First-principles data

Q: What does r²SCAN give for Cu₂SnTe₃ (copper tin telluride) in Imm2, No. 44 (P = 4.5 GPa)?
A: The maximum distance from Te to its first-shell neighbors is 2.806 Å and the relative change in volume ΔV/V0 is -7.073 %.

Task: estimate the HSE result for CdZn3Se3Te in Cm (-3% uniaxial strain along [001]).
Answer: maximum distance from Te to its first-shell neighbors 2.733 Å and average lateral strain 0.894 %

Task: estimate the r²SCAN result for Mg₅S₃SeTe in Imm2, No. 44 (P = 0.5 GPa).
Answer: maximum distance from Te to its first-shell neighbors 2.728 Å and relative change in volume ΔV/V0 -0.940 %

Q: What does HSE give for Zn₄SSeTe₂ in Cm, No. 8 (+1.5% uniaxial strain parallel to [010])?
A: The maximum distance from Te to its first-shell neighbors is 2.664 Å and the average lateral strain is -0.416 %.

Q: What does HSE give for AlGaTe3 in Cc (+1% biaxial strain in the (100) plane)?
A: The maximum distance from Te to its first-shell neighbors is 2.690 Å and the perpendicular strain ε⊥ along the (100) normal is -0.334 %.

Task: estimate the r²SCAN result for FeNi₂Te₄ (iron nickel telluride) in C2/m, No. 12 (P = 2.5 GPa).
Answer: maximum distance from Te to its first-shell neighbors 2.688 Å and relative change in volume ΔV/V0 -2.687 %

Q: What does r2SCAN+D3(BJ) give for SnPtS₂Te₂ in P2/m, No. 10 (-1.2% uniaxial strain parallel to [100])?
A: The maximum distance from Te to its first-shell neighbors is 2.852 Å and the average lateral strain is 0.194 %.

Task: estimate the r2SCAN+D3(BJ) result for Cu₂VTeS₃ in Cm, No. 8 ((001) plane strained biaxially by +0.75%).
Answer: maximum distance from Te to its first-shell neighbors 2.554 Å and perpendicular strain ε⊥ along the (001) normal -0.839 %

Q: What does r2SCAN+D3(BJ) give for Ga4TeSeS2 in Cm (+1% biaxial strain in the (100) plane)?
A: The maximum distance from Te to its first-shell neighbors is 2.630 Å and the perpendicular strain ε⊥ along the (100) normal is -0.604 %.

Task: estimate the HSE result for CdZnTe2 in Pmm2 (-1% biaxial strain in the (001) plane).
Answer: maximum distance from Te to its first-shell neighbors 2.818 Å and perpendicular strain ε⊥ along the (001) normal 1.157 %

Task: estimate the r²SCAN result for CdZnHg₂STe₃ in Amm2, No. 38 ((001) plane strained biaxially by -1.6%).
Answer: maximum distance from Te to its first-shell neighbors 2.841 Å and perpendicular strain ε⊥ along the (001) normal 2.119 %

Task: estimate the HSE result for Cd₄SeTe₃ in Pm, No. 6 ((001) plane strained biaxially by -1.5%).
Answer: maximum distance from Te to its first-shell neighbors 2.861 Å and perpendicular strain ε⊥ along the (001) normal 1.513 %

Q: What does r²SCAN give for AuAsTe₄ in C2/m, No. 12 (P = 4.5 GPa)?
A: The maximum distance from Te to its first-shell neighbors is 3.202 Å and the relative change in volume ΔV/V0 is -5.824 %.

Q: What does r²SCAN give for La₃Y₃Bi₃Te₂Se in Cm, No. 8 (P = 4 GPa)?
A: The maximum distance from Te to its first-shell neighbors is 3.198 Å and the relative change in volume ΔV/V0 is -5.779 %.

Q: What does r2SCAN+rVV10 give for PdTeO3 in P21/m (+1% biaxial strain in the (001) plane)?
A: The maximum distance from Te to its first-shell neighbors is 1.961 Å and the perpendicular strain ε⊥ along the (001) normal is -0.852 %.

Q: What does r²SCAN give for CsRb₃TeHI in Imm2, No. 44?
A: The maximum distance from Te to its first-shell neighbors is 3.988 Å.

Task: estimate the r²SCAN result for CdMg₃S₂Te₂ in Pm, No. 6 ((001) plane strained biaxially by -1.5%).
Answer: maximum distance from Te to its first-shell neighbors 2.798 Å and perpendicular strain ε⊥ along the (001) normal 1.125 %

Task: estimate the r²SCAN result for IrSnTe (iridium tin telluride) in P2₁/c, No. 14 ((001) plane strained biaxially by -1.5%).
Answer: maximum distance from Te to its first-shell neighbors 2.906 Å and perpendicular strain ε⊥ along the (001) normal 0.896 %

Task: estimate the r²SCAN result for Hg₂Zn₃S₂Te₃ in Imm2, No. 44 (-1% uniaxial strain parallel to [100]).
Answer: maximum distance from Te to its first-shell neighbors 2.798 Å and average lateral strain 0.311 %

Task: estimate the r2SCAN+rVV10 result for Zn4Se3Te in Pmm2.
Answer: maximum distance from Te to its first-shell neighbors 2.669 Å

Task: estimate the r²SCAN result for Sc₄SbTe₄ in C2/m, No. 12 (-3% uniaxial strain parallel to [001]).
Answer: maximum distance from Te to its first-shell neighbors 2.959 Å and average lateral strain 0.811 %

Q: What does HSE give for ThTeF₂ in Pmmn, No. 59 (-0.8% uniaxial strain parallel to [001])?
A: The maximum distance from Te to its first-shell neighbors is 3.714 Å and the average lateral strain is 0.266 %.

Q: What does r2SCAN+D3(BJ) give for TiPt₂Se₅Te in Cm, No. 8 (P = 3 GPa)?
A: The maximum distance from Te to its first-shell neighbors is 2.859 Å and the relative change in volume ΔV/V0 is -6.914 %.

Task: estimate the r2SCAN+D3(BJ) result for Ga₃TeSe₂ in Cm, No. 8 ((001) plane strained biaxially by +1%).
Answer: maximum distance from Te to its first-shell neighbors 2.656 Å and perpendicular strain ε⊥ along the (001) normal -0.315 %

Q: What does HSE give for ZnCd3SSe2Te in Cm (+2% uniaxial strain along [010])?
A: The maximum distance from Te to its first-shell neighbors is 2.821 Å and the average lateral strain is -0.651 %.

Q: What does r²SCAN give for NaYSeTe in I2₁2₁2₁, No. 24 ((001) plane strained biaxially by +0.8%)?
A: The maximum distance from Te to its first-shell neighbors is 3.160 Å and the perpendicular strain ε⊥ along the (001) normal is -1.780 %.

Task: estimate the r²SCAN result for Cu₂HgGeSe₂Te₂ in Fmm2, No. 42 ((010) plane strained biaxially by -0.8%).
Answer: maximum distance from Te to its first-shell neighbors 2.790 Å and perpendicular strain ε⊥ along the (010) normal 0.618 %

Task: estimate the r2SCAN+D3(BJ) result for TeSe2 in C2.
Answer: maximum distance from Te to its first-shell neighbors 2.604 Å

Q: What does r²SCAN give for Ag₂CdGeSe₂Te₂ in C2, No. 5 (-0.5% uniaxial strain parallel to [010])?
A: The maximum distance from Te to its first-shell neighbors is 2.855 Å and the average lateral strain is 0.208 %.

Q: What does HSE give for Be₂Hg₄TeSe₅ in Cm, No. 8 ((001) plane strained biaxially by -1.5%)?
A: The maximum distance from Te to its first-shell neighbors is 2.761 Å and the perpendicular strain ε⊥ along the (001) normal is 0.987 %.

Task: estimate the rVV10 result for SbNTe in P2₁/c, No. 14 ((001) plane strained biaxially by +1%).
Answer: maximum distance from Te to its first-shell neighbors 2.948 Å

Q: What does r²SCAN give for KTe (potassium telluride) in Pbam, No. 55 ((001) plane strained biaxially by -1.6%)?
A: The maximum distance from Te to its first-shell neighbors is 2.854 Å and the perpendicular strain ε⊥ along the (001) normal is 0.728 %.